First-principles data

1. Sn2GeSiO8 (Imm2, orthorhombic): PBE ΔHf -1.8 eV atom⁻¹
2. Co5Pd (Amm2, orthorhombic): SCAN (remark: doubtful: it includes the strain energy of another functional's geometry) ΔHf 0.0 eV atom⁻¹
3. Ba2SnPbO6 (P4/mmm, tetragonal): PBEsol ΔHf -2.0 eV atom⁻¹
4. Sn2W2S7Se (P3m1, trigonal): LDA (remark: doubtful: it includes the strain energy of another functional's geometry) ΔHf -0.5 eV atom⁻¹
5. Zr2CTe (P63/mmc, hexagonal): r²SCAN ΔHf -1.1 eV atom⁻¹
6. Ge3C (P3m1, trigonal): LDA ΔHf 0.6 eV atom⁻¹
7. B19 TiAu (Pmma): MACE-MPA-0 (machine-learned potential) ΔHf -0.4 eV atom⁻¹
8. tetragonal PbTiO3: PBEsol ΔHf -2.4 eV atom⁻¹ [measured: formation enthalpy = -1145.2 kJ/mol (tetragonal, 298 K)]
9. W3MoO12 (I4mm, tetragonal): PBEsol ΔHf -2.2 eV atom⁻¹
10. WMoSiN (Pmm2, orthorhombic): PBE ΔHf -0.1 eV atom⁻¹
11. Ta2CN (Pmmm, orthorhombic), chemically ordered, Pmmm: PET-OMAD-S (machine-learned potential) ΔHf -0.9 eV atom⁻¹
12. WTaCSi (R3m, rhombohedral): PET-OMAD-S (machine-learned potential) ΔHf -0.2 eV atom⁻¹
13. HfSiO4 (Fmmm): PBEsol ΔHf -3.1 eV atom⁻¹ [measured: HfSiO4 (hafnon (zircon structure), I41/amd): formation enthalpy = -2050.6 kJ/mol, or -3.5422 eV/atom (298 K, drop solution calorimetry)]
14. Zr10Sn7 (P-31m): PBEsol ΔHf -0.7 eV atom⁻¹
15. TaSe2 (P63/mmc, hexagonal): rev-vdW-DF2 (remark: doubtful: it includes the strain energy of another functional's geometry) ΔHf -0.8 eV atom⁻¹
16. Ca3CdF8 (Pm-3m, cubic): PBE+D3 ΔHf -3.7 eV atom⁻¹